Computed values

When Pm-3m ZrRh3(100) on P63mc InN(10-10) is calculated with r2SCAN+rVV10 with HSE06 band edges (remark: this method failed a lab check: a barrier's change between two metals on one substrate), the E_c − E_F at the interface is -0.76 eV and the E_F − E_v at the interface is 1.44 eV.